Simulation summary

A neutral Sb vacancy (V$_{\mathrm{Sb}}$) (next to 4 Sc, 4 Y and 1 Zr) in YSc$_{2}$ZrSb$_{2}$ (space group I4mm, tetragonal) (30-atom supercell, referenced to the pure elements) was studied in SCAN (remark: doubtful: it includes the strain energy of another functional's geometry), where its formation energy equals 4.22 eV.